Simulation summary

* monoclinic C₂₀H₁₈OS (P2₁): r²SCAN+rVV10 energy separation ΔE to the next valence band 0.00 eV
* orthorhombic HoAcO₃ (Pnma): DFT (r2SCAN) energy separation ΔE to the next valence band 0.00 eV
* monoclinic Ca₂Pt₃O₈ (C2/m): DFT (r2SCAN) energy separation ΔE to the next valence band 0.02 eV
* K2MgHfS4 (P2/m): DFT (r2SCAN) energy separation ΔE to the next valence band 0.01 eV